Simulation summary

Compound; Symmetry; Case; Functional; Remark; Result
LuAl2Si2; P-3m1; -; r²SCAN+SOC; -; N(E) within ~0.2 eV of EF 0.282 states/eV per atom
Sc2CH2; P-3m1; +1% biaxial strain parallel to (0001); DFT-r2SCAN; -; "N(E) within ~0.2 eV of EF 0.118 states/eV per atom; E_strain 1.959 meV atom⁻¹; ⟨σ∥⟩ (tension positive) 2.844 GPa"
AuAg9; P4/mmm; -; DFT-PBEsol; doubtful; N(E) within ~0.2 eV of EF 0.240 states/eV per atom
Sn3S5Te; P3m1; fixed Zr3S5Te cell; optB88-vdW; -; N(E) within ~0.2 eV of EF 0.300 states/eV per atom
ScPd2; Fddd; -; DFT (LDA); -; N(E) within ~0.2 eV of EF 0.466 states/eV per atom
Mo4Ti3Ta; Pmmm; -; r²SCAN+SOC; doubtful; N(E) within ~0.2 eV of EF 1.486 states/eV per atom
Si2Te3; R-3m; -; rVV10; -; N(E) within ~0.2 eV of EF 0.526 states/eV per atom
SnMgAu2Sr; I-4m2; -; DFT-r2SCAN; -; "N(E) within ~0.2 eV of EF 0.525 states/eV per atom; ħω_p (directional average) 5.008 eV; ωp (basal plane) 4.995 eV; c-axis Drude plasma frequency 5.034 eV; directionally averaged resistivity–mean free path product 13.95 10⁻¹⁶ Ω m²; in-plane ρ0 × λ (⊥ c) 13.13 10⁻¹⁶ Ω m²"
PdRuAs; P4/nmm; -; DFT-HSE06; -; N(E) within ~0.2 eV of EF 0.720 states/eV per atom
VTaSi2P2; P4mm; fixed TaVSi2As2 cell; DFT-r2SCAN; -; N(E) within ~0.2 eV of EF 0.276 states/eV per atom
Heusler InNi2Mg; -; -; DFT-HSE06; -; "N(E) within ~0.2 eV of EF 0.414 states/eV per atom; mean Fermi speed 8.374 10⁵ m/s"
NiMn2CoFe2; P4mm; fixed Fe2CoPt2Ni cell; MS1; -; "N(E) within ~0.2 eV of EF 0.629 states/eV per atom; spin polarization near EF -46.93 %; largest on-site spin moment 3.652 Bohr magnetons"
Ti2Nb2CN2; Imm2; -; optB86b-vdW; -; N(E) within ~0.2 eV of EF 0.481 states/eV per atom
CdLa2Si2; Immm; -; DFT-r2SCAN; -; "N(E) within ~0.2 eV of EF 0.849 states/eV per atom; ħω_p (directional average) 3.191 eV; directionally averaged resistivity–mean free path product 17.02 10⁻¹⁶ Ω m²"
L10 PtV; -; -; SCAN; -; "N(E) within ~0.2 eV of EF 0.549 states/eV per atom; mean Fermi speed 5.433 10⁵ m/s"
Na2CuSnCl6; R3; -; DFT-HSE06; -; N(E) within ~0.2 eV of EF 0.202 states/eV per atom
ZrGe2CuN; P4/mmm; -; mBEEF; -; N(E) within ~0.2 eV of EF 0.314 states/eV per atom
TiZrN2; Pmmn; -; DFT-PBEsol; -; "N(E) within ~0.2 eV of EF 0.376 states/eV per atom; polycrystalline shear modulus in the Voigt-Reuss-Hill approximation 170.2 GPa; isotropic Young's modulus in the Voigt–Reuss–Hill (VRH) scheme 423.4 GPa; Poisson's ratio νH in the Hill approximation 0.244; longitudinal wave velocity of the polycrystalline aggregate 8.770 km s⁻¹; polycrystalline transverse sound velocity 5.105 km s⁻¹"
Cu2Pt3W; P4/mmm; -; rVV10; -; N(E) within ~0.2 eV of EF 0.615 states/eV per atom
Al2Co3Nb; P4/mmm; at 20 GPa; DFT-PBEsol; -; N(E) within ~0.2 eV of EF 0.463 states/eV per atom
SnCu4Ag; F-43m; -; vdW-DF-cx; -; N(E) within ~0.2 eV of EF 0.390 states/eV per atom
Sn2Ge3C; P3m1; -1.2% biaxial strain parallel to (10-10); DFT-HSE06; -; "N(E) within ~0.2 eV of EF 0.083 states/eV per atom; E_strain 3.487 meV atom⁻¹; ⟨σ∥⟩ (tension positive) -2.052 GPa"
δ1-MoN; -; under +1.2% shear between [11-20] and [0001]; MS0; -; "N(E) within ~0.2 eV of EF 0.526 states/eV per atom; mean Fermi speed 6.567 10⁵ m/s; E_strain 0.567 meV atom⁻¹; shear stress σs 1.415 GPa"
InPdPtSc; F-43m; -3.6% biaxial strain parallel to (111); DFT-r2SCAN; -; "N(E) within ~0.2 eV of EF 0.437 states/eV per atom; mean Fermi speed 7.101 10⁵ m/s; E_strain 38.80 meV atom⁻¹; ⟨σ∥⟩ (tension positive) -10.04 GPa"